{"compound": "Y3Cu2Al7", "space_group": "R-3m, rhombohedral", "method": "r²SCAN", "average volume per atom [A^3/atom]": 18}
{"compound": "Al16Si8Se7S", "space_group": "I-4, tetragonal", "method": "r2SCANh", "average volume per atom [A^3/atom]": 23}